Computed values

| compound | symmetry | method | volume per atom [Å^3/atom] |
|---|---|---|---|
| HfZrTi2O8 | I-4m2 | SevenNet-0 (machine-learned potential) | 12.6 |
| Fe5Co2Pt2Ni | P4/mmm | DFT-PBEsol | 11.9 |